Calculated properties

GaAlNAs in P3m1
functional: DFT (PBE)
D(E) averaged from about 0.4 eV below to about 0.4 eV above EF: 0.143 states/eV per atom

WMoCo3Ni3 in P-6m2, superlattice period 1 + 1
functional: RPBE
D(E) averaged from about 0.4 eV below to about 0.4 eV above EF: 0.991 states/eV per atom

Li2Mg2BiAs in P21/m, superlattice period 4 + 4
functional: DFT (PBE)
D(E) averaged from about 0.4 eV below to about 0.4 eV above EF: 0.129 states/eV per atom

AlInGa2N2As2 in Pmm2, superlattice period 2 + 2
functional: DFT (PBEsol)
D(E) averaged from about 0.4 eV below to about 0.4 eV above EF: 0.150 states/eV per atom